At the DFT (PBEsol) level, RhCs2F5 (P4/mmm) shows a formation energy from the elements of -2.20 eV per atom. According to PET-OMAD-S (machine-learned potential), YAlN2 (C2/m) has a V/N of 11.6 Å³ per atom. According to BEEF-vdW, Ni5Co3Si4 (P3m1) (on the lattice of Co3Ni5Ge4) has a density of electronic states g(E) within roughly 0.4 eV on either side of the Fermi level of 0.742 states/eV per atom, an electron spin polarization in an energy window around EF of -10.49 % and a largest local spin magnetic moment μ_spin of 0.479 Bohr magnetons. According to AM05+U, PdNiNa2Cs2Se4 (Pmm2) has an electron effective mass m* of 0.56 mₑ. At the TASK level, Al5Ti2 (R-3m) shows a density of electronic states g(E) within roughly 0.2 eV on either side of the Fermi level of 0.515 states/eV per atom. According to PET-OMat-S (machine-learned potential), Bi2FeCaO6 (R3) has a c44 of 54.03 GPa, a Poisson's ratio (Voigt–Reuss–Hill average) of 0.307, a polycrystalline longitudinal sound velocity of 4.923 km s⁻¹, an aggregate shear-wave velocity VS of 2.596 km s⁻¹ and an elastic Debye temperature θD of 355.1 K. At the DD-RSH-CAM level, C2H6O6 (P21/c) (at 6 GPa) shows a calculated minimum direct band gap of 8.407 eV. According to MACE-MPA-0 (machine-learned potential), NbTaPb4O9 (P3c1) has a c44 of 19.31 GPa, a Poisson's ratio (Voigt–Reuss–Hill average) of 0.329, a polycrystalline longitudinal sound velocity of 2.935 km s⁻¹, an aggregate shear-wave velocity VS of 1.482 km s⁻¹ and an elastic Debye temperature θD of 192.4 K. According to optB86b-vdW, AlAgPdHf (P-43m) has a density of electronic states g(E) within roughly 0.4 eV on either side of the Fermi level of 0.419 states/eV per atom. According to PET-OMat-S (machine-learned potential), In3AuPd5 (P63/mcm) (at 2.5 GPa) has a V/N of 17.2 Å³ per atom. According to PET-OMat-S (machine-learned potential), Ti5Pb3 (P63/mcm) (+2.4% uniaxial strain along [0001]) has an energy difference ΔE with respect to the unstrained lattice of 5.426 meV/atom and a uniaxial tensile stress (negative in compression) of 3.571 GPa. At the RS-DDH level, BeGa2Te4 (I-4) (+2% biaxial strain in the (001) plane, other dimensions held) shows a calculated band gap of 1.62 eV. At the DFT-LDA level, SnTi2S3Se3 (P3m1) (-1.5% uniaxial strain along [1-100], other dimensions held) shows a density of electronic states g(E) within roughly 0.2 eV on either side of the Fermi level of 0.194 states/eV per atom. At the DD-r²SCANH level, C3H3BrO2 (Cmc21) (at 1 GPa) shows a calculated band gap of 5.55 eV. At the r2SCAN meta-GGA level, Al4ZnAs4S (R3m) (-1.2% biaxial strain in the (0001) plane) shows a V/N of 21.9 Å³ per atom. Experimentally, WO3 (hexagonal, P6/mmm) has an optical gap of 3.17 eV (nanostructure, hydrothermal nanosheet film grown with 20% ethanol, UV-Vis Tauc plot). According to LAK, hexagonal tungsten trioxide (P6/mmm) (+1% biaxial strain in the (11-20) plane) has a calculated band gap of 1.14 eV. According to DFT (PBEsol), Co4NiCu5 (Cm) has a formation energy from the elements of 0.14 eV per atom. At the HSE06+D3 level, AlGa3Te3Se (Cm) (-0.5% biaxial strain in the (001) plane) shows a calculated band gap of 1.48 eV. According to MACE-MPA-0 (machine-learned potential), LuKO2 (P63/mmc) has a lowest q = 0 optical phonon frequency ν_opt (minus sign if imaginary) of 39.24 1/cm. According to revM06, Hg3Mg2S5 (I-4m2) has a calculated minimum direct band gap of 3.127 eV and a median energy of optical transitions of 8.340 eV. According to HSE06 hybrid DFT, 2H-tungsten ditelluride (P63/mmc) (+1.5% uniaxial strain along [11-20], other dimensions held) (remark: doubtful) has an optical absorption threshold at 10 per micron of 1.672 eV. At the PET-OMat-S (machine-learned potential) level, LuSc3Ru6Ni2 (R3m) (remark: without LO-TO splitting) shows a top zone-centre optical mode of 300 1/cm. At the LAK level, scrutinyite-type tin dioxide (-1.2% uniaxial strain along [001]) shows a median energy of optical transitions of 10.28 eV. At the DFT (PBEsol) level, AlGaIn2N4 (Amm2) (+0.5% uniaxial strain along [100]) shows a median energy of optical transitions of 5.725 eV, an energy difference ΔE with respect to the unstrained lattice of 0.228 meV/atom and a uniaxial tensile stress (negative in compression) of 1.062 GPa. According to r2SCAN meta-GGA, Al4P3As (R3m) (on the lattice of Ga4P3As) has an average nearest-neighbor distance of 2.371 angstrom and a mean Al-site bond distance (CN = 4) of 2.384 angstrom. At the PBEsol+DMFT level, RhGe2 (Fm-3m) shows a largest lasting magnetic moment of any d shell in the paramagnetic regime of 0.000 Bohr magnetons, a largest instantaneous d-shell magnetic moment of 1.152 Bohr magnetons and a QP mass enhancement of 1.023. According to r2SCAN meta-GGA, silver metasilicate (P212121) (+0.75% biaxial strain in the (001) plane) has a calculated band gap of 1.01 eV. At the r2SCAN meta-GGA level, InPd3Mg4 (P4/mmm) (+2.4% uniaxial strain along [001], other dimensions held) shows a density of electronic states g(E) within roughly 0.2 eV on either side of the Fermi level of 0.316 states/eV per atom. According to PBEsol+U, NiPbC2O6 (R-3m) (at 5 GPa) has a largest local spin magnetic moment μ_spin of 1.752 Bohr magnetons. At the r²SCAN+D3(BJ) level, Sb2Sc2Se3Te3 (R3m) shows a V/N of 27.9 Å³ per atom. At the PET-OMat-S (machine-learned potential) level, CrTa3Zr2 (R-3m) shows a compression modulus of 145 GPa. According to HSE06 hybrid DFT, CoMoNbTi (Imm2) (remark: doubtful: the cells may be in different spin or electronic states, so their differences needn't come from the stated change) has a V/N of 14.9 Å³ per atom.